DFT results

Compound; Symmetry; Case; Functional; Remark; Result
Pb3O4; #55; ε_[010] = +1.5%, uniaxial; r²SCAN+rVV10; -; "E_strain 1.160 meV per atom; uniaxial stress (+ tensile, − compressive) 1.447 GPa"
RbGaH4; #216; -0.5% (111) biaxial strain; DFT (LDA); -; "E_strain 0.061 meV per atom; mean in-plane stress σ_∥ (positive = tensile) -0.133 GPa"
kesterite Cu2ZnSnSe4; #82; ε_[001] = -3%, uniaxial; PET-OMAD-S (machine-learned potential); -; "E_strain 2.349 meV per atom; uniaxial stress (+ tensile, − compressive) -1.059 GPa"
Ra2LaSbO6; #148; ε_[11-20] = -0.75%, uniaxial; DFT-PBEsol; -; "E_strain 0.396 meV per atom; uniaxial stress (+ tensile, − compressive) -1.014 GPa"
Hg2Zn4S3Se3; #156; +2% strain along [0001], no Poisson relaxation; Stillinger-Weber (force field); -; "E_strain 3.262 meV per atom; uniaxial stress (+ tensile, − compressive) 2.232 GPa"
Ba3SrAg4Se6; #8; -1.5% (100) biaxial strain, out-of-plane dimension fixed; DFT-HSE06; doubtful: two programs disagree under PBEsol; E_strain 4.224 meV per atom
Sc4Se3SCl4; #42; +1% (001) biaxial strain; r²SCAN+D3(BJ); -; "E_strain 2.013 meV per atom; mean in-plane stress σ_∥ (positive = tensile) 1.306 GPa"
trirutile MgTa2O6; -; +1.6% strain along [110], no Poisson relaxation; rMS-RPBEl; -; "E_strain 3.076 meV per atom; uniaxial stress (+ tensile, − compressive) 5.607 GPa"
AlB3N4; P-43m; -1.5% uniaxial strain along [110], other dimensions held; DFT-r2SCAN; -; "E_strain 3.726 meV per atom; uniaxial stress (+ tensile, − compressive) -10.87 GPa"
BeHg4Se5; #82; -2% (001) biaxial strain; DFT-PBEsol; -; "E_strain 3.446 meV per atom; mean in-plane stress σ_∥ (positive = tensile) -1.078 GPa"
Al2AsSb; #160; ε_[0001] = +2%, uniaxial; MACE-MPA-0 (machine-learned potential); -; "E_strain 2.971 meV per atom; uniaxial stress (+ tensile, − compressive) 1.794 GPa"
Ga5AlN2P4; #156; +1.6% (11-20) biaxial strain; DFT-r2SCAN; -; "E_strain 5.453 meV per atom; mean in-plane stress σ_∥ (positive = tensile) 3.143 GPa"
La4Pd2Zn2BC; #139; +2.4% strain along [100], no Poisson relaxation; PET-MAD-S 1.6 (machine-learned potential); -; "E_strain 3.798 meV per atom; uniaxial stress (+ tensile, − compressive) 2.167 GPa"
GeSi5; #156; -0.75% (0001) biaxial strain; PET-OMAD-S (machine-learned potential); -; "E_strain 1.350 meV per atom; mean in-plane stress σ_∥ (positive = tensile) -1.428 GPa"
cubic CdTe; -; +2% (111) biaxial strain; DFT-PBEsol; -; "E_strain 5.730 meV per atom; mean in-plane stress σ_∥ (positive = tensile) 1.386 GPa"
zinc-blende GaN; #216; -2.4% (001) biaxial strain, out-of-plane dimension fixed; WC; -; "E_strain 20.85 meV per atom; mean in-plane stress σ_∥ (positive = tensile) -11.76 GPa"